{"formula": "KSmSe2", "sg": "R-3m", "xc": "r2SCAN+rVV10", "remark": "4f levels left out", "energy above the convex hull [meV/atom]": 0.0, "volumetric mass density [g cm⁻³]": 4.87}
{"formula": "full-Heusler Sr2AuBi", "xc": "r2SCAN+rVV10", "average second-order on-site IFC of Sr atoms [N/m]": 55, "average second-order on-site IFC of Au atoms [N/m]": 14, "average second-order on-site IFC of Bi atoms [N/m]": 70}
{"formula": "TlNdMo2O8", "sg": "P4/nnc", "xc": "r²SCAN", "remark": "without LO-TO splitting", "ω_max(Γ) [cm-1]": 939}
{"formula": "In2Se2S", "sg": "C2/m", "case": "valence-band holes", "xc": "HSE06+SOC", "maximum PF/τ at 300 K [×10¹⁰ W/(m K² s)]": 28, "maximum PF/τ at 600 K [×10¹⁰ W/(m K² s)]": 40, "maximum PF/τ at 900 K [×10¹⁰ W/(m K² s)]": 49}
{"formula": "V2MoSe4S2", "sg": "P3m1", "xc": "r2SCAN+U+rVV10 and PBEsol+U", "ν of the strongest IR band [cm-1]": 357, "intensity of the strongest infrared line [km/mol]": 45.8, "total intensity of the IR-active modes [km/mol]": 55.2, "highest polar LO phonon frequency [cm-1]": 454}
{"formula": "LiCrBr4", "sg": "P2/m", "xc": "r2SCAN+U+rVV10", "constant-volume specific heat capacity at 298 K [J g⁻¹ K⁻¹]": 0.372}
{"formula": "TaSiAs", "sg": "P4/nmm", "xc": "PBEsol+SOC", "free-carrier plasma frequency [eV]": 2.2, "rms Fermi velocity [×10⁶ m/s]": 0.34, "electron–phonon coupling-weighted log-average phonon energy ħω_log [meV]": 20, "Allen–Dynes root-mean-square phonon frequency ω2 [meV]": 26, "EPC constant λ × second moment of the phonon energy ⟨ω²⟩ [meV²]": 150, "phonon energy ħω where cumulative λ(ω) reaches λ/2 [meV]": 23}
{"formula": "SrMn4O8", "sg": "C2/m", "case": "calculated at 600 K", "xc": "r2SCAN+U", "frequency below which phonons contribute 50% of κL in 100 nm grains [cm-1]": 149, "frequency below which phonons contribute 90% of κL in 100 nm grains [cm-1]": 370}